When am-Ta₄N₅ (spin-restricted, neighbours counted up to 0.45 Å beyond the summed covalent radii) is calculated with DFT (r2SCAN) (remark: a learned potential made the glass), the mean N–Ta separation of neighbouring atoms is 2.16 Å and the mean Ta–Ta separation of neighbouring atoms is 3.26 Å.